First-principles data

- Cl substituting for W at the coincidence interface of tetragonal WSi2(110) with Si-terminated 3C-SiC(111), one impurity atom per 0.71 nm², near-coincidence match of 4:9 surface cells, in-plane rotation 0.2°, misfit accommodated by straining SiC -1.7% and -2.5%: DFT (r2SCAN) (remark: not checked against measurements; an idealized interface, with no sites tried inside the SiC) E_FS^seg, bulk WSi2 substitutional site to WSi2 fracture surface (negative if bound) -6.95 eV
- Al substituting for Si at the tetragonal WSi2(110)/Ti-terminated TiN(111) coincidence interface, one impurity atom per 0.71 nm², near-coincidence match of 4:9 surface cells, in-plane rotation 0.2°, misfit accommodated by straining TiN 1.2% and 0.4%: DFT (r2SCAN) (remark: not checked against measurements; an idealized interface, with no sites tried inside the TiN; the conductor would break within itself first) E_FS^seg, bulk WSi2 substitutional site to WSi2 fracture surface (negative if bound) -0.17 eV
- Si substituting for W at the coincidence interface of tetragonal WSi2(110) with Ta-terminated WC-type TaN(0001), 0.71 nm² per antisite atom, 4:9 surface unit cells, rotation angle 0.2°, misfit strains of 3.1% and 2.3% taken up by TaN: DFT (r2SCAN) (remark: not checked against measurements; an idealized interface, with no sites tried inside the TaN; the host has moments that may be an artifact; the conductor would break within itself first) free-surface segregation energy from a substitutional site in bulk WSi2 (negative if bound) (antisite atom on the TaN fracture surface) -5.46 eV